Co3Rh2PtNi2 (Cm) by GGA-PBEsol -> formation energy 0.03 eV per atom
CoGeO2 (Cm) by r²SCAN+rVV10 (remark: not the ground state) -> formation energy -1.17 eV per atom
Ti2IrAl5 (C2/m, No. 12) by GGA-PBEsol -> formation energy -0.41 eV per atom
Ti3Si5Ge (C2, No. 5) by r²SCAN-L -> formation energy -0.38 eV per atom
TiCo3 (Fm-3m, No. 225) by MACE-MPA-0 (machine-learned potential) -> formation energy -0.14 eV per atom
YCo2As2 (I4/mmm, No. 139) by WC -> formation energy -0.76 eV per atom
C4H9NO2Te (P-1, No. 2) by r²SCAN+D3(BJ)-ATM -> formation energy -0.37 eV per atom
Cu2ZrO3 (P2_1/m, No. 11) by SevenNet-l3i5 (machine-learned potential) (remark: doubtful: it includes the strain energy of another functional's geometry) -> formation energy -1.70 eV per atom
In2AlP3 (Cmcm, No. 63) by r²SCAN (remark: doubtful: it includes the strain energy of another functional's geometry) -> formation energy -0.16 eV per atom
WC (P6_3/mmc, No. 194) by RPA@r²SCAN -> formation energy 0.00 eV per atom [lab value: WC (P-6m2): formation enthalpy = -8.9 kcal/mol (298 K)]
Pt5Ni3 (P4/mmm, No. 123), moments aligned ferromagnetically by vdW-DF2 (remark: doubtful: it includes the strain energy of another functional's geometry) -> formation energy 0.11 eV per atom
TiPt3S8 (C2/m, No. 12) by SevenNet-0 (machine-learned potential) (remark: doubtful: it includes the strain energy of another functional's geometry) -> formation energy -0.57 eV per atom